First-principles data

With ωB97M-V/SMD//B3LYP-D4, we obtain for the first intermediate in the aqueous cleavage of the Si-F bond of Si(OH)3-F by water (helped by NH3) (3 further explicit waters, etchant at 1 mol/L, associative path; at this point: adduct) a Si-F Wiberg bond order (bond to the leaving group) of 0.49, an IAO charge on the central Si atom of 1.91 e and an intrinsic atomic orbital (IAO) charge of the departing fluorine of -0.66 e.
With ωB97M-V/SMD//B3LYP-D4, we obtain for the first transition state in the aqueous cleavage of the Si-F bond of Si(OSiH3)(OH)2-F (a cluster model of fluorinated SiO2) by OH⁻ (3 further explicit waters, etchant at 1 mol/L, associative path; at this point: Si-O forms and 2 H transfers) a Si-F Wiberg bond order (bond to the leaving group) of 0.53, an IAO charge on the central Si atom of 1.92 e, an intrinsic atomic orbital (IAO) charge of the departing fluorine of -0.64 e and a Si-O WBO (bond being formed) of 0.28.
With ωB97M-V/SMD//B3LYP-D4, we obtain for the second transition state in the aqueous cleavage of the Si-F bond of Si(OH)3-F by acid hydrolysis with H3O⁺ (3 further explicit waters, etchant at 1 mol/L, associative path; at this point: Si-F breaks and 2 H transfers) a Si-F Wiberg bond order (bond to the leaving group) of 0.18, an IAO charge on the central Si atom of 1.94 e and an intrinsic atomic orbital (IAO) charge of the departing fluorine of -0.59 e.
With ωB97M-V/SMD//B3LYP-D4, we obtain for the intermediate in the aqueous cleavage of the Si-F bond of Si(OSiH3)3-F (a cluster model of fluorinated SiO2) by OH⁻ (3 further explicit waters, etchant at 1 mol/L, associative path; at this point: adduct) a Si-F Wiberg bond order (bond to the leaving group) of 0.47, an IAO charge on the central Si atom of 1.90 e and an intrinsic atomic orbital (IAO) charge of the departing fluorine of -0.65 e.
Calculations on the first transition state in the aqueous cleavage of the Si-F bond of Si(OH)3-F by NH3 (3 further explicit waters, etchant at 1 mol/L, associative path; at this point: Si-N forms) with ωB97M-V/SMD//B3LYP-D4 yield a Si-F Wiberg bond order (bond to the leaving group) of 0.57, an IAO charge on the central Si atom of 1.96 e, an intrinsic atomic orbital (IAO) charge of the departing fluorine of -0.62 e and a Si-N WBO (bond being formed) of 0.14.
With ωB97M-V/SMD//B3LYP-D4, we obtain for the second transition state in the aqueous cleavage of the Si-F bond of Si(SiH3)3-F (a cluster model of silicon after a halogen's etch) by water (helped by HF) (3 further explicit waters, etchant at 1 mol/L, associative path; at this point: Si-F breaks and H transfer) a Si-F Wiberg bond order (bond to the leaving group) of 0.20, an IAO charge on the central Si atom of 0.47 e and an intrinsic atomic orbital (IAO) charge of the departing fluorine of -0.62 e.
Calculations on the second transition state in the aqueous cleavage of the Si-F bond of Si(SiH3)3-F (a cluster model of silicon after a halogen's etch) by OH⁻ (2 further explicit waters, etchant at 1 mol/L, associative path; at this point: Si-F breaks) with ωB97M-V/SMD//B3LYP-D4 yield a Si-F Wiberg bond order (bond to the leaving group) of 0.18, an IAO charge on the central Si atom of 0.63 e and an intrinsic atomic orbital (IAO) charge of the departing fluorine of -0.71 e.
Calculations on the third transition state in the aqueous cleavage of the Si-F bond of Si(OSiH3)3-F (a cluster model of fluorinated SiO2) by water (helped by H3PO4) (3 further explicit waters, etchant at 1 mol/L, associative path; at this point: Si-F breaks and H transfer) with ωB97M-V/SMD//B3LYP-D4 yield a Si-F Wiberg bond order (bond to the leaving group) of 0.24, an IAO charge on the central Si atom of 1.90 e and an intrinsic atomic orbital (IAO) charge of the departing fluorine of -0.61 e.
With ωB97M-V/SMD//B3LYP-D4, we obtain for the first transition state in the aqueous cleavage of the Si-F bond of Si(SiH3)3-F (a cluster model of silicon after a halogen's etch) by H3PO4 (3 further explicit waters, etchant at 1 mol/L, associative path; at this point: Si-O forms and H transfer) a Si-F Wiberg bond order (bond to the leaving group) of 0.50, an IAO charge on the central Si atom of 0.51 e, an intrinsic atomic orbital (IAO) charge of the departing fluorine of -0.61 e and a Si-O WBO (bond being formed) of 0.13.
Calculations on the first transition state in the aqueous cleavage of the Si-F bond of Si(OSiH3)(OH)2-F (a cluster model of fluorinated SiO2) by acid hydrolysis with H3O⁺ (3 further explicit waters, etchant at 1 mol/L, associative path; at this point: Si-O forms) with ωB97M-V/SMD//B3LYP-D4 yield a Si-F Wiberg bond order (bond to the leaving group) of 0.57, an IAO charge on the central Si atom of 1.97 e, an intrinsic atomic orbital (IAO) charge of the departing fluorine of -0.61 e and a Si-O WBO (bond being formed) of 0.21.
Calculations on the first intermediate in the aqueous cleavage of the Si-F bond of Si(OH)3-F by water (helped by H3PO4) (3 further explicit waters, etchant at 1 mol/L, associative path; at this point: adduct) with ωB97M-V/SMD//B3LYP-D4 yield a Si-F Wiberg bond order (bond to the leaving group) of 0.53, an IAO charge on the central Si atom of 1.94 e and an intrinsic atomic orbital (IAO) charge of the departing fluorine of -0.64 e.
With ωB97M-V/SMD//B3LYP-D4, we obtain for the first transition state in the aqueous cleavage of the Si-F bond of Si(OH)F2-F by water (helped by HF) (3 further explicit waters, etchant at 1 mol/L, associative path; at this point: Si-O forms) a Si-F Wiberg bond order (bond to the leaving group) of 0.58, an IAO charge on the central Si atom of 2.06 e, an intrinsic atomic orbital (IAO) charge of the departing fluorine of -0.61 e and a Si-O WBO (bond being formed) of 0.25.
With ωB97M-V/SMD//B3LYP-D4, we obtain for the second transition state in the aqueous cleavage of the Si-F bond of Si(OSiH3)(OH)2-F (a cluster model of fluorinated SiO2) by water (helped by HF) (3 further explicit waters, etchant at 1 mol/L, associative path; at this point: Si-F breaks and H transfer) a Si-F Wiberg bond order (bond to the leaving group) of 0.23, an IAO charge on the central Si atom of 1.91 e and an intrinsic atomic orbital (IAO) charge of the departing fluorine of -0.62 e.
Calculations on the third intermediate in the aqueous cleavage of the Si-F bond of SiF3-F by HO2⁻ (keeping its O-O bond) (3 further explicit waters, etchant at 1 mol/L, associative path; at this point: adduct) with ωB97M-V/SMD//B3LYP-D4 yield a Si-F Wiberg bond order (bond to the leaving group) of 0.52, an IAO charge on the central Si atom of 1.99 e and an intrinsic atomic orbital (IAO) charge of the departing fluorine of -0.64 e.
With ωB97M-V/SMD//B3LYP-D4, we obtain for the second transition state in the aqueous cleavage of the Si-F bond of Si(SiH3)3-F (a cluster model of silicon after a halogen's etch) by H3PO4 (3 further explicit waters, etchant at 1 mol/L, associative path; at this point: Si-F breaks and H transfer) a Si-F Wiberg bond order (bond to the leaving group) of 0.18, an IAO charge on the central Si atom of 0.46 e and an intrinsic atomic orbital (IAO) charge of the departing fluorine of -0.63 e.
Calculations on the second transition state in the aqueous cleavage of the Si-F bond of Si(OH)2F-F by OH⁻ (3 further explicit waters, etchant at 1 mol/L, associative path; at this point: Si-F breaks) with ωB97M-V/SMD//B3LYP-D4 yield a Si-F Wiberg bond order (bond to the leaving group) of 0.22, an IAO charge on the central Si atom of 1.95 e and an intrinsic atomic orbital (IAO) charge of the departing fluorine of -0.64 e.
Calculations on the third transition state in the aqueous cleavage of the Si-F bond of Si(OSiH3)2(OH)-F (a cluster model of fluorinated SiO2) by water (helped by HF) (3 further explicit waters, etchant at 1 mol/L, associative path; at this point: Si-F breaks and H transfer) with ωB97M-V/SMD//B3LYP-D4 yield a Si-F Wiberg bond order (bond to the leaving group) of 0.24, an IAO charge on the central Si atom of 1.90 e and an intrinsic atomic orbital (IAO) charge of the departing fluorine of -0.61 e.
Calculations on the second transition state in the aqueous cleavage of the Si-F bond of SiF3-F by HO2⁻ (keeping its O-O bond) (3 further explicit waters, etchant at 1 mol/L, associative path; at this point: Si-O forms) with ωB97M-V/SMD//B3LYP-D4 yield a Si-F Wiberg bond order (bond to the leaving group) of 0.53, an IAO charge on the central Si atom of 2.03 e, an intrinsic atomic orbital (IAO) charge of the departing fluorine of -0.63 e and a Si-O WBO (bond being formed) of 0.06.
Calculations on the first transition state in the aqueous cleavage of the Si-F bond of Si(SiH3)3-F (a cluster model of silicon after a halogen's etch) by OH⁻ (3 further explicit waters, etchant at 1 mol/L, associative path; at this point: Si-O forms and H transfer) with ωB97M-V/SMD//B3LYP-D4 yield a Si-F Wiberg bond order (bond to the leaving group) of 0.49, an IAO charge on the central Si atom of 0.55 e, an intrinsic atomic orbital (IAO) charge of the departing fluorine of -0.65 e and a Si-O WBO (bond being formed) of 0.20.
Calculations on the second transition state in the aqueous cleavage of the Si-F bond of Si(OSiH3)3-F (a cluster model of fluorinated SiO2) by H3PO4 (3 further explicit waters, etchant at 1 mol/L, associative path; at this point: Si-F breaks and H transfer) with ωB97M-V/SMD//B3LYP-D4 yield a Si-F Wiberg bond order (bond to the leaving group) of 0.25, an IAO charge on the central Si atom of 1.90 e and an intrinsic atomic orbital (IAO) charge of the departing fluorine of -0.59 e.
Calculations on the first transition state in the aqueous cleavage of the Si-F bond of Si(OH)F2-F by acid hydrolysis with H3O⁺ (3 further explicit waters, etchant at 1 mol/L, associative path; at this point: Si-O forms) with ωB97M-V/SMD//B3LYP-D4 yield a Si-F Wiberg bond order (bond to the leaving group) of 0.63, an IAO charge on the central Si atom of 2.07 e, an intrinsic atomic orbital (IAO) charge of the departing fluorine of -0.58 e and a Si-O WBO (bond being formed) of 0.24.
With ωB97M-V/SMD//B3LYP-D4, we obtain for the intermediate in the aqueous cleavage of the Si-F bond of Si(SiH3)3-F (a cluster model of silicon after a halogen's etch) by OH⁻ (3 further explicit waters, etchant at 1 mol/L, associative path; at this point: adduct) a Si-F Wiberg bond order (bond to the leaving group) of 0.36, an IAO charge on the central Si atom of 0.61 e, an intrinsic atomic orbital (IAO) charge of the departing fluorine of -0.69 e and a Wiberg bond order (WBO) of the new silicon–oxygen bond of 0.46.
With ωB97M-V/SMD//B3LYP-D4, we obtain for the third intermediate in the aqueous cleavage of the Si-F bond of Si(OSiH3)3-F (a cluster model of fluorinated SiO2) by water (3 further explicit waters, in pure water, associative path; at this point: adduct) a Si-F Wiberg bond order (bond to the leaving group) of 0.46, an IAO charge on the central Si atom of 1.90 e and an intrinsic atomic orbital (IAO) charge of the departing fluorine of -0.63 e.
Calculations on the third transition state in the aqueous cleavage of the Si-F bond of Si(OH)3-F by water (helped by F⁻) (3 further explicit waters, etchant at 1 mol/L, associative path; at this point: Si-F breaks and H transfer) with ωB97M-V/SMD//B3LYP-D4 yield a Si-F Wiberg bond order (bond to the leaving group) of 0.23, an IAO charge on the central Si atom of 1.91 e and an intrinsic atomic orbital (IAO) charge of the departing fluorine of -0.69 e.